Q: What does transition-state theory on HSE06-D3(BJ)//r2SCAN+rVV10 with a ωB97M-V cluster correction give for the reaction H(g) + CH3* → CH4(g) (abstraction by a radical) at a surface C atom on otherwise H-passivated 4H-SiC (000-1) surface (an adjacent C capped with H, A_cell = 0.98 nm²) (remark: r2SCAN+rVV10 missed its lab check on barriers)?
A: The log10 of the rate of crossing the barrier in s⁻¹ (from the gas at 1 Torr, per free site, 1100 °C) is 0.5, the log10 of the rate of crossing the barrier in s⁻¹ (from the gas at 1 Torr, per free site, 1350 °C) is 1.3 and the log10 of the rate of crossing the barrier in s⁻¹ (from the gas at 1 Torr, per free site, 1600 °C) is 1.9.

Q: What does transition-state theory on HSE06-D3(BJ)//r2SCAN+rVV10 give for the etch step F2(g) → F (on a further Si) + F (on its neighbour Ge and a further Si), with the surface's Ge-Si parted (the first reaction of F2 near the Si-Ge back bond of (*Ge)2SiF2; once the site has reacted with 1 F2; Ge in place of two of the site's Si neighbours) on Si(100)-(2×1), with one F on each dimer atom (1.18 nm² cell) (remark: r2SCAN+rVV10 missed its lab check on barriers; another bond may react more easily; the saddle may be that of another motion)?
A: The log10 of the rate of crossing the barrier in s⁻¹ (from the gas at 1 Torr, per free site, 25 °C) is 2.3, the log10 of the rate of crossing the barrier in s⁻¹ (from the gas at 1 Torr, per free site, 250 °C) is 2.8 and the log10 of the rate of crossing the barrier in s⁻¹ (from the gas at 1 Torr, per free site, 600 °C) is 3.2.

Q: What does transition-state theory on HSE06-D3(BJ)//r2SCAN+rVV10 give for the reaction O-ZnEt* + H2O → O-Zn(OH)* + C2H6 (co-reactant's ligand exchange; following O-H* + ZnEt2 → O-ZnEt* + C2H6; the grafted Zn is bonded to one O and one OH of the surface) on hydroxylated bixbyite In2O3(111) surface with a bridging OH density of 3.4 nm⁻² (in-plane supercell area 1.78 nm²) (remark: r2SCAN+rVV10 missed its lab check on barriers)?
A: The log10 of the rate of crossing the barrier in s⁻¹ (from the gas at 1 Torr, per free site, 200 °C) is -1.8, the log10 of the rate of crossing the barrier in s⁻¹ (from the gas at 1 Torr, per free site, 300 °C) is -1.2, the log10 of the rate of crossing the barrier in s⁻¹ (from the gas at 1 Torr, per free site, 400 °C) is -0.7, the log10 of the rate constant of crossing the barrier in s⁻¹ (from the adsorbed state, 100 °C) is -4.0, the log10 of the rate constant of crossing the barrier in s⁻¹ (from the adsorbed state, 200 °C) is -0.4 and the log10 of the rate constant of crossing the barrier in s⁻¹ (from the adsorbed state, 300 °C) is 1.9.

Q: What does transition-state theory on RPBE//r2SCAN+rVV10 give for the reaction Si3H8(g) + H* → SiH3* + Si2H6(g) (exchange with a surface group; the molecule's Si atom gives one of its own H atoms to the leaving group, and takes the surface's) at a surface Si atom on H-covered Si0.75Ge0.25(001)-2×1, strained to the lattice of Si (−1.0%) (2.36 nm² cell) (remark: not checked against measurements; one random arrangement of the alloy)?
A: The log10 of the rate of crossing the barrier in s⁻¹ (from the gas at 1 Torr, per free site, 400 °C) is -14.4, the log10 of the rate of crossing the barrier in s⁻¹ (from the gas at 1 Torr, per free site, 600 °C) is -10.6, the log10 of the rate of crossing the barrier in s⁻¹ (from the gas at 1 Torr, per free site, 800 °C) is -8.2 and the log10 of the rate of crossing the barrier in s⁻¹ (from the gas at 1 Torr, per free site, 1000 °C) is -6.6.

Task: estimate the transition-state theory on HSE06-D3(BJ)//r2SCAN+rVV10 with a ωB97M-V cluster correction result for the etch step (*Ge)(*GeH)(*Si)Si(OH) + H2O(g) → (*Ge)(*GeH)Si(OH)2 + *SiH (H2O breaking the Si-Si back bond) on (2×1) Si0.5Ge0.5(100) with one hydrogen atom chemisorbed on each atom of the surface dimers (reacting Si initially bonded to O (1.66 Å), Si (2.36 Å), Ge (2.40 Å) and Ge (2.47 Å), breaking the 2.36 Å bond, cell area 1.22 nm²) (remark: r2SCAN+rVV10 missed its lab check on barriers; one random arrangement of the alloy).
Answer: log10 of the rate of crossing the barrier in s⁻¹ (from the gas at 1 Torr, per free site, 25 °C) -17.6, log10 of the rate of crossing the barrier in s⁻¹ (from the gas at 1 Torr, per free site, 250 °C) -9.2, log10 of the rate of crossing the barrier in s⁻¹ (from the gas at 1 Torr, per free site, 600 °C) -4.6, log10 of the rate constant of crossing the barrier in s⁻¹ (from the adsorbed state, 25 °C) -14.8, log10 of the rate constant of crossing the barrier in s⁻¹ (from the adsorbed state, 250 °C) -3.5 and log10 of the rate constant of crossing the barrier in s⁻¹ (from the adsorbed state, 600 °C) 2.5

Q: What does transition-state theory on RPBE//r2SCAN+rVV10 give for the etch step (*O)3SiF + HCl(g) → (*O)2SiClF + *OH (HCl breaking the Si-O back bond) on OH-covered amorphous SiO2 (4.1 nm⁻²) (Si site, starting bonds (Å): F 1.59, O 1.60, O 1.63, O 1.63, cell 1.45 nm²) (remark: r2SCAN+rVV10 missed its lab check on barriers; one patch of a glass that a learned potential made; one site of one small amorphous model; the reference surface relaxed to a lower form; the surface is metastable, as it has a lower form)?
A: The log10 of the rate of crossing the barrier in s⁻¹ (from the gas at 1 Torr, per free site, 25 °C) is -21.3, the log10 of the rate of crossing the barrier in s⁻¹ (from the gas at 1 Torr, per free site, 250 °C) is -11.1 and the log10 of the rate of crossing the barrier in s⁻¹ (from the gas at 1 Torr, per free site, 600 °C) is -5.5.

Q: What does transition-state theory on r2SCAN+rVV10 give for the reaction SiH4(g) → SiH3* + H* (dissociative adsorption) at the two atoms of one dimer (bare Si and bare Si) on clean Si(001)-(2×1) surface with one As substituted just below the reaction site (in-plane supercell area 2.36 nm²) (remark: this method missed its lab check on barriers)?
A: The log10 of the rate of crossing the barrier in s⁻¹ (from the gas at 1 Torr, per free site, 400 °C) is 2.7, the log10 of the rate of crossing the barrier in s⁻¹ (from the gas at 1 Torr, per free site, 600 °C) is 2.8, the log10 of the rate of crossing the barrier in s⁻¹ (from the gas at 1 Torr, per free site, 800 °C) is 2.9, the log10 of the rate of crossing the barrier in s⁻¹ (from the gas at 1 Torr, per free site, 1000 °C) is 3.0, the log10 of the rate constant of crossing the barrier in s⁻¹ (from the adsorbed state, 400 °C) is 9.9 and the log10 of the rate constant of crossing the barrier in s⁻¹ (from the adsorbed state, 600 °C) is 10.5.

Q: What does transition-state theory on RPBE//r2SCAN+rVV10 give for the ligand transfer F* + SnCl4 → Cl* + SnFCl3, which hands Cl to a top Al atom (originally bonded to 2 O and 2 F) on amorphous Al2O3 with 7.2 F per nm² (1.11 nm² cell) (remark: r2SCAN+rVV10 missed its lab check on barriers; a higher saddle may lie on the way; a lower path may exist; one patch of a glass that a learned potential made; the products lie above the transition state; the surface is metastable, as it has a lower form)?
A: The log10 of the rate of crossing the barrier in s⁻¹ (from the gas at 1 Torr, per free site, 150 °C) is -12.6, the log10 of the rate of crossing the barrier in s⁻¹ (from the gas at 1 Torr, per free site, 250 °C) is -10.3 and the log10 of the rate of crossing the barrier in s⁻¹ (from the gas at 1 Torr, per free site, 350 °C) is -8.6.

Q: What does transition-state theory on ωB97M-V//r2SCAN+rVV10 give for the ligand transfer O* + SO2Cl2 → O-SO2Cl* + Cl*, which hands Cl to a top Sn atom (originally bonded to 5 O) on bare rutile SnO2(110) (1.29 nm² cell) (remark: not checked against measurements; a higher saddle may lie on the way; sensitive to the slab's thickness; the barrier may be largely the molecule's release from another site)?
A: The log10 of the rate of crossing the barrier in s⁻¹ (from the gas at 1 Torr, per free site, 350 °C) is -1.4, the log10 of the rate constant of crossing the barrier in s⁻¹ (from the adsorbed state, 150 °C) is -6.6, the log10 of the rate constant of crossing the barrier in s⁻¹ (from the adsorbed state, 250 °C) is -2.9 and the log10 of the rate constant of crossing the barrier in s⁻¹ (from the adsorbed state, 350 °C) is -0.4.

Task: estimate the transition-state theory on HSE06-D3(BJ)//r2SCAN+rVV10 result for the reaction O-AlMe2* + H2O → O-AlMe(OH)* + CH4 (co-reactant's ligand exchange; following O-H* + AlMe3 → O-AlMe2* + CH4; the grafted Al is bonded to one O and one OH of the surface) on a-InGaZnO4 surface, OH coverage 6.9 nm⁻² (in-plane supercell area 1.16 nm²) (remark: r2SCAN+rVV10 missed its lab check on barriers; one patch of a glass that a learned potential made; other bonds change too; the barrier may be largely the molecule's release from another site).
Answer: log10 of the rate of crossing the barrier in s⁻¹ (from the gas at 1 Torr, per free site, 100 °C) -0.6, log10 of the rate of crossing the barrier in s⁻¹ (from the gas at 1 Torr, per free site, 200 °C) -0.2, log10 of the rate of crossing the barrier in s⁻¹ (from the gas at 1 Torr, per free site, 300 °C) 0.0, log10 of the rate of crossing the barrier in s⁻¹ (from the gas at 1 Torr, per free site, 400 °C) 0.2, log10 of the rate constant of crossing the barrier in s⁻¹ (from the adsorbed state, 100 °C) 1.4 and log10 of the rate constant of crossing the barrier in s⁻¹ (from the adsorbed state, 200 °C) 3.7

Q: What does transition-state theory on RPBE//r2SCAN+rVV10 give for the reaction GeH4(g) → GeH3* + H* (dissociative adsorption) at the two atoms of one dimer (bare Si and bare Si) on clean Si(001)-(2×1) surface with one Sn substituted just below the reaction site (in-plane supercell area 2.36 nm²) (remark: r2SCAN+rVV10 missed its lab check on barriers)?
A: The log10 of the rate of crossing the barrier in s⁻¹ (from the gas at 1 Torr, per free site, 400 °C) is -0.3, the log10 of the rate of crossing the barrier in s⁻¹ (from the gas at 1 Torr, per free site, 600 °C) is 0.5, the log10 of the rate of crossing the barrier in s⁻¹ (from the gas at 1 Torr, per free site, 800 °C) is 1.0 and the log10 of the rate of crossing the barrier in s⁻¹ (from the gas at 1 Torr, per free site, 1000 °C) is 1.4.

Q: What does transition-state theory on r2SCAN+rVV10 give for the reaction N-MoF5* + NH3 → N-MoF4(NH2)* + HF (co-reactant's ligand exchange; following N-H* + MoF6 → N-MoF5* + HF; the grafted Mo is bonded to one N of the surface; one surface proton has also moved) on β-Si3N4(0001) substrate with reactive-site densities of 6.0 NH2/nm² and 6.0 NH/nm² (in-plane supercell area 1.50 nm²) (remark: this method missed its lab check on barriers; the products lie above the transition state; the saddle may be that of another motion)?
A: The log10 of the rate of crossing the barrier in s⁻¹ (from the gas at 1 Torr, per free site, 100 °C) is -2.5, the log10 of the rate of crossing the barrier in s⁻¹ (from the gas at 1 Torr, per free site, 200 °C) is -1.9, the log10 of the rate of crossing the barrier in s⁻¹ (from the gas at 1 Torr, per free site, 300 °C) is -1.4, the log10 of the rate of crossing the barrier in s⁻¹ (from the gas at 1 Torr, per free site, 400 °C) is -1.1, the log10 of the rate constant of crossing the barrier in s⁻¹ (from the adsorbed state, 100 °C) is 1.3 and the log10 of the rate constant of crossing the barrier in s⁻¹ (from the adsorbed state, 200 °C) is 3.2.

Q: What does transition-state theory on r2SCAN+rVV10 give for the reaction Si2H6(g) → SiH3* + SiH3* (dissociative adsorption; SiH3 goes to the In atom and SiH3 to the P atom) at two top atoms that surface each other across a trough (bare In and bare P) on bare InP(110) (A_cell = 1.47 nm²) (remark: this method missed its lab check on barriers)?
A: The log10 of the rate of crossing the barrier in s⁻¹ (from the gas at 1 Torr, per free site, 400 °C) is -0.8, the log10 of the rate of crossing the barrier in s⁻¹ (from the gas at 1 Torr, per free site, 550 °C) is -0.3, the log10 of the rate of crossing the barrier in s⁻¹ (from the gas at 1 Torr, per free site, 700 °C) is 0.0, the log10 of the rate constant of crossing the barrier in s⁻¹ (from the adsorbed state, 400 °C) is 5.1, the log10 of the rate constant of crossing the barrier in s⁻¹ (from the adsorbed state, 550 °C) is 6.3 and the log10 of the rate constant of crossing the barrier in s⁻¹ (from the adsorbed state, 700 °C) is 7.1.

Task: estimate the transition-state theory on RPBE//r2SCAN+rVV10 result for the reaction Al(CH3)3(g) + H* → Al(CH3)2* + CH4(g) (exchange with a surface group; the molecule's C atom bonds to the surface group's H atom, and the rest of the molecule stays on the surface) at a surface P atom on H-terminated GaP(001)-(2×2) (every dimer bearing a single H, lateral cell area of 1.18 nm²) (remark: not checked against measurements).
Answer: log10 of the rate of crossing the barrier in s⁻¹ (from the gas at 1 Torr, per free site, 400 °C) -4.5, log10 of the rate of crossing the barrier in s⁻¹ (from the gas at 1 Torr, per free site, 550 °C) -3.6 and log10 of the rate of crossing the barrier in s⁻¹ (from the gas at 1 Torr, per free site, 700 °C) -3.0

Task: estimate the transition-state theory on ωB97M-V//r2SCAN+rVV10 with a CCSD(T) cluster correction result for the reaction SiH2Cl2(g) + H* → SiHCl2* + H2(g) (exchange with a surface group; the two bonds swap partners) at a surface Ge atom on H/Ge(110) (in-plane supercell area 1.36 nm²) (remark: not checked against measurements).
Answer: log10 of the rate of crossing the barrier in s⁻¹ (from the gas at 1 Torr, per free site, 300 °C) -18.4, log10 of the rate of crossing the barrier in s⁻¹ (from the gas at 1 Torr, per free site, 400 °C) -15.4, log10 of the rate of crossing the barrier in s⁻¹ (from the gas at 1 Torr, per free site, 500 °C) -13.1, log10 of the rate constant of crossing the barrier in s⁻¹ (from the adsorbed state, 300 °C) -9.6, log10 of the rate constant of crossing the barrier in s⁻¹ (from the adsorbed state, 400 °C) -6.4 and log10 of the rate constant of crossing the barrier in s⁻¹ (from the adsorbed state, 500 °C) -4.0

Q: What does transition-state theory on r2SCAN+rVV10 give for the etch step *Hf + *OH + HBr(g) → *Hf-Br + H2O(g) (HBr turning OH into H2O; once the site has reacted with 1 HBr) on a-HfO2 surface, no adsorbates (1.19 nm² slab cell) (remark: not checked against measurements; one patch of a glass that a learned potential made; the barrier may be largely the molecule's release from another site; the products lie above the transition state)?
A: The log10 of the rate of crossing the barrier in s⁻¹ (from the gas at 1 Torr, per free site, 250 °C) is -4.6, the log10 of the rate of crossing the barrier in s⁻¹ (from the gas at 1 Torr, per free site, 600 °C) is -1.6, the log10 of the rate constant of crossing the barrier in s⁻¹ (from the adsorbed state, 25 °C) is -11.3, the log10 of the rate constant of crossing the barrier in s⁻¹ (from the adsorbed state, 250 °C) is -1.1 and the log10 of the rate constant of crossing the barrier in s⁻¹ (from the adsorbed state, 600 °C) is 4.4.

Q: What does transition-state theory on ωB97M-V//r2SCAN+rVV10 give for the reaction PH3(g) → PH2* + H* (dissociative adsorption; PH2 goes to the Ga atom and H to the P atom) at two bonded surface atoms (bare Ga and bare P) on clean In0.5Ga0.5P(110) (1.36 nm² cell) (remark: r2SCAN+rVV10 missed its lab check on barriers; one random arrangement of the alloy)?
A: The log10 of the rate of crossing the barrier in s⁻¹ (from the gas at 1 Torr, per free site, 400 °C) is -3.3, the log10 of the rate of crossing the barrier in s⁻¹ (from the gas at 1 Torr, per free site, 550 °C) is -2.2, the log10 of the rate of crossing the barrier in s⁻¹ (from the gas at 1 Torr, per free site, 700 °C) is -1.3, the log10 of the rate constant of crossing the barrier in s⁻¹ (from the adsorbed state, 400 °C) is 1.6, the log10 of the rate constant of crossing the barrier in s⁻¹ (from the adsorbed state, 550 °C) is 3.6 and the log10 of the rate constant of crossing the barrier in s⁻¹ (from the adsorbed state, 700 °C) is 4.9.

Task: estimate the transition-state theory on r2SCAN+rVV10 result for the reaction AsH3(g) → AsH2* + H* (dissociative adsorption) at the two atoms of one dimer (bare Si and bare Si) on clean Si(001)-(2×1) surface with one Ga substituted just below the reaction site (in-plane supercell area 2.36 nm²) (remark: this method missed its lab check on barriers).
Answer: log10 of the rate of crossing the barrier in s⁻¹ (from the gas at 1 Torr, per free site, 600 °C) 4.4, log10 of the rate of crossing the barrier in s⁻¹ (from the gas at 1 Torr, per free site, 800 °C) 4.1 and log10 of the rate of crossing the barrier in s⁻¹ (from the gas at 1 Torr, per free site, 1000 °C) 3.9